DFT results

[r²SCAN] lanthanum dioxymonocyanamide [P-3m1, No. 164], (01-11) face, O termination above N: filled surface states above valence top = 0.35 eV, tensile surface stress averaged over directions = 0.8 N/m